formula & case & method & remark & Bader effective charge of iridium in the ground state [e] & net Bader charge of the core-ionized iridium atom, core-hole charge included [e] & range of initial-state Ir 4f7/2 core-level shifts among like atoms (max − min) [eV] \\
\hline
Ir(111), with a quarter layer of O in fcc hollows (2×2) & surface Ir atom (bonded to 9 Ir, and to Cl of the adsorbate; 1.2 Å below the adsorbate-free surface's top heavy atom; one of 3 alike) beside reacted SiMeCl3 (split into CH3Cl2Si (on Ir and O) and Cl (on Ir)), coverage 0.98 per nm² & r2SCAN on r2SCAN+rVV10 geometries & other products may be lower & 0.07 & -0.10 & 0.18 \\